crystal & case & method & remark & result \\
\hline
conversion of adsorbed Ti(N(CH$_{3}$)$_{2}$)2Cl$_{2}$ and AlI$_{2}$ species into adsorbed Ti(N(CH$_{3}$)$_{2}$)2Cl and AlClI$_{2}$ species on γ-TiAl(110) with Al termination & - & harmonic transition-state theory on RPBE//rev-vdW-DF2 & a lower minimum lies just before the saddle & log10 k$_{fwd}$ (s⁻¹ per site, unit coverages) at 200 °C 8.4; log10 k$_{fwd}$ (s⁻¹ per site, unit coverages) at 300 °C 9.2; log10 k$_{fwd}$ (s⁻¹ per site, unit coverages) at 400 °C 9.8 \\
the reaction Ti(CH3)2* → Ti(CH3)* + CH3* on Si-terminated C54-TiSi2(111) & - & harmonic transition-state theory on RPBE//rev-vdW-DF2 & the saddle is mainly another motion than the bond's breaking & decadic logarithm of the forward rate coefficient in s⁻¹ at 200 °C 8.3; decadic logarithm of the forward rate coefficient in s⁻¹ at 300 °C 9.1; decadic logarithm of the forward rate coefficient in s⁻¹ at 400 °C 9.7; log₁₀(k_−1/s⁻¹), reverse step, per site with θ = 1 for each reacting adsorbate, T = 300 °C 5.0 \\
reaction RhCp(CO)2* + O* → RhCp(CO)* + CO2* on Rh(111) & - & harmonic transition-state theory on optB88-vdW//rev-vdW-DF2 & the same calculation in rev-vdW-DF2 missed its lab check on barriers; a lower path, on which other bonds change too, may exist & log10 k$_{fwd}$ (s⁻¹ per site, unit coverages) at 200 °C -1.1; log10 k$_{fwd}$ (s⁻¹ per site, unit coverages) at 300 °C 1.3; log10 k$_{fwd}$ (s⁻¹ per site, unit coverages) at 400 °C 3.0; log₁₀(k_−1/s⁻¹), reverse step, per site with θ = 1 for each reacting adsorbate, T = 300 °C 3.0 \\
reaction Ru(tmm)(CO)3* → Ru(tmm)(CO)2* + CO* on Ru(0001) precovered with 1.9 tmm per nm² & 1.59 nm² cell, tmm: trimethylenemethane & harmonic transition-state theory on r²SCAN+rVV10//rev-vdW-DF2 & the same calculation in rev-vdW-DF2 missed its lab check on clean surfaces' barriers; may be too fast, as any rise to the separated fragments isn't counted & decadic logarithm of the forward rate coefficient in s⁻¹ at 200 °C 11.7; decadic logarithm of the forward rate coefficient in s⁻¹ at 300 °C 11.8; decadic logarithm of the forward rate coefficient in s⁻¹ at 400 °C 12.0; log10(reaction probability per collision from the gas) at 300 °C, site blocking by the layer ignored 0.0 \\
H-transfer step from adsorbed CH$_{3}$NHC to the Co(0001) surface, CH$_{3}$NHC* → CH$_{3}$NC* + H* & - & harmonic transition-state theory on optB88-vdW//rev-vdW-DF2 & the same calculation in rev-vdW-DF2 missed its lab check on barriers & decadic logarithm of the forward rate coefficient in s⁻¹ at 200 °C 1.4; decadic logarithm of the forward rate coefficient in s⁻¹ at 300 °C 3.3; decadic logarithm of the forward rate coefficient in s⁻¹ at 400 °C 4.7; log₁₀(k_−1/s⁻¹), reverse step, per site with θ = 1 for each reacting adsorbate, T = 300 °C 2.4 \\
SiH$_{3}$SiH$_{2}$* → SiH$_{3}$* + SiH$_{2}$* step on the Ni-terminated (100) facet of δ-Ni$_{2}$Si, indexed with b < a < c & - & harmonic transition-state theory on r²SCAN+rVV10//rev-vdW-DF2 & the same calculation in rev-vdW-DF2 missed its lab check on barriers; a bond is so stretched that an adsorbate may be little more than its pieces; the barrier may be too low, as DFT didn't follow the whole path & decadic logarithm of the forward rate coefficient in s⁻¹ at 200 °C 8.6; decadic logarithm of the forward rate coefficient in s⁻¹ at 300 °C 9.3; decadic logarithm of the forward rate coefficient in s⁻¹ at 400 °C 9.7 \\
loss of one Cl atom from adsorbed MoCl$_{5}$ to the Mo(110) surface, leaving MoCl$_{4}$* and Cl*, at a NH precoverage of 5.3 per nm² & cell cross-section 1.12 nm^2 & harmonic transition-state theory on r²SCAN+rVV10//rev-vdW-DF2 & the same calculation in rev-vdW-DF2 missed its lab check on clean surfaces' barriers; the layer rearranges into a higher form than its reference, and a lower one may exist; an adsorbed state may be short-lived; it may split as it lands; may be too fast, as any rise to the separated fragments isn't counted; further bonds break past the saddle & decadic logarithm of the forward rate coefficient in s⁻¹ at 200 °C 11.8; decadic logarithm of the forward rate coefficient in s⁻¹ at 300 °C 11.9; decadic logarithm of the forward rate coefficient in s⁻¹ at 400 °C 12.0 \\
the reaction Al(acac)Cl2* → Al(acac)Cl* + Cl* on Al-terminated θ-CuAl2(001) & acac: acetylacetonate & harmonic transition-state theory on r²SCAN+rVV10//rev-vdW-DF2 & the same calculation in rev-vdW-DF2 missed its lab check on barriers; an adsorbate has partly split & decadic logarithm of the forward rate coefficient in s⁻¹ at 200 °C 10.5; decadic logarithm of the forward rate coefficient in s⁻¹ at 300 °C 10.9; decadic logarithm of the forward rate coefficient in s⁻¹ at 400 °C 11.1 \\
elementary step Si(CH$_{3}$)$_{3}$(OC(CH$_{3}$)(CHC(CH$_{3}$)(O)))* → Si(CH$_{3}$)$_{3}$* + acac* over Ir(111) & acac: acetylacetonate & harmonic transition-state theory on optB88-vdW//rev-vdW-DF2 & the same calculation in rev-vdW-DF2 missed its lab check on barriers & decadic logarithm of the forward rate coefficient in s⁻¹ at 200 °C -1.1; decadic logarithm of the forward rate coefficient in s⁻¹ at 300 °C 1.4; decadic logarithm of the forward rate coefficient in s⁻¹ at 400 °C 3.1; log₁₀(k_−1/s⁻¹), reverse step, per site with θ = 1 for each reacting adsorbate, T = 300 °C 1.1; log10 of the reactive uptake coefficient per gas-surface collision at T = 300 °C -0.4 \\
reaction AlCl3* → AlCl2* + Cl* on Al/Ni-terminated NiAl(110) precovered with 7.5 Cl per nm² & cell cross-section 0.94 nm^2 & harmonic transition-state theory on rev-vdW-DF2 & this method missed its lab check on clean surfaces' barriers; the layer rearranges into a higher form than its reference, and a lower one may exist; an adsorbed state may be short-lived; the barrier may be too high, as the path starts above the reactants' lowest state; the saddle has no imaginary mode on a rigid slab; may be too fast, as any rise to the separated fragments isn't counted & decadic logarithm of the forward rate coefficient in s⁻¹ at 200 °C 3.9; decadic logarithm of the forward rate coefficient in s⁻¹ at 300 °C 5.4; decadic logarithm of the forward rate coefficient in s⁻¹ at 400 °C 6.4 \\
surface reaction Ta(HF)NF$_{3}$* → TaNF$_{3}$* + HF* on the N termination of ε-phase TaN(10-11) & - & harmonic transition-state theory on optB88-vdW//rev-vdW-DF2 & the same calculation in rev-vdW-DF2 missed its lab check on barriers; freeing the products takes more than this barrier; only an estimate, as no saddle converged; a reactant or product has no intact minimum; further bonds break past the saddle & decadic logarithm of the forward rate coefficient in s⁻¹ at 200 °C 12.6; decadic logarithm of the forward rate coefficient in s⁻¹ at 300 °C 12.5; decadic logarithm of the forward rate coefficient in s⁻¹ at 400 °C 12.5 \\
Al(N(CH$_{3}$)$_{2}$)3Cl* → Al(N(CH$_{3}$)$_{2}$)3* + Cl* on the Al/Ir-terminated IrAl(110) surface & - & harmonic transition-state theory on RPBE//rev-vdW-DF2 & - & decadic logarithm of the forward rate coefficient in s⁻¹ at 200 °C 4.1; decadic logarithm of the forward rate coefficient in s⁻¹ at 300 °C 5.7; decadic logarithm of the forward rate coefficient in s⁻¹ at 400 °C 6.9; log₁₀(k_−1/s⁻¹), reverse step, per site with θ = 1 for each reacting adsorbate, T = 300 °C -1.4 \\
SiH$_{2}$CH$_{3}$(a) → CH$_{3}$(a) + SiH$_{2}$(a) at the Si-terminated Mo$_{5}$Si$_{3}$(110) surface & - & harmonic transition-state theory on RPBE//rev-vdW-DF2 & - & decadic logarithm of the forward rate coefficient in s⁻¹ at 200 °C -7.9; decadic logarithm of the forward rate coefficient in s⁻¹ at 300 °C -4.4; decadic logarithm of the forward rate coefficient in s⁻¹ at 400 °C -1.9; log₁₀(k_−1/s⁻¹), reverse step, per site with θ = 1 for each reacting adsorbate, T = 300 °C 1.2 \\
elementary step RuCl₄* → RuCl₃* + Cl* on the Ru/Si-terminated (110) surface of RuSi in the CsCl structure type & - & harmonic transition-state theory on RPBE//rev-vdW-DF2 & further bonds break past the saddle & decadic logarithm of the forward rate coefficient in s⁻¹ at 200 °C 9.8; decadic logarithm of the forward rate coefficient in s⁻¹ at 300 °C 10.4; decadic logarithm of the forward rate coefficient in s⁻¹ at 400 °C 10.8; log₁₀(k_−1/s⁻¹), reverse step, per site with θ = 1 for each reacting adsorbate, T = 300 °C 7.3; log10 of the reactive uptake coefficient per gas-surface collision at T = 300 °C 0.0 \\
splitting of chemisorbed MoO(OH)Br$_{2}$ into adsorbed MoO$_{2}$Br$_{2}$ and a hydrogen adatom on Si-terminated Mo$_{3}$Si(110) & - & harmonic transition-state theory on optB88-vdW//rev-vdW-DF2 & the same calculation in rev-vdW-DF2 missed its lab check on barriers & decadic logarithm of the forward rate coefficient in s⁻¹ at 200 °C 1.7; decadic logarithm of the forward rate coefficient in s⁻¹ at 300 °C 3.8; decadic logarithm of the forward rate coefficient in s⁻¹ at 400 °C 5.2; log₁₀(k_−1/s⁻¹), reverse step, per site with θ = 1 for each reacting adsorbate, T = 300 °C 2.9 \\
the reaction CH2NH* → CHNH* + H* on Al/Co-terminated CoAl(110) & - & harmonic transition-state theory on rev-vdW-DF2 & this method missed its lab check on barriers & decadic logarithm of the forward rate coefficient in s⁻¹ at 200 °C 13.0; decadic logarithm of the forward rate coefficient in s⁻¹ at 300 °C 13.1; decadic logarithm of the forward rate coefficient in s⁻¹ at 400 °C 13.1; log₁₀(k_−1/s⁻¹), reverse step, per site with θ = 1 for each reacting adsorbate, T = 300 °C 7.4; log10 of the reactive uptake coefficient per gas-surface collision at T = 300 °C 0.0 \\